Ru6CuRhAl16 [C2/m, #12] | MS-PBEl (remark: doubtful: it includes the strain energy of another functional's geometry) | E_mix (ref. Ru3CuAl8 and Ru3RhAl8, both Immm): -4.736 meV per atom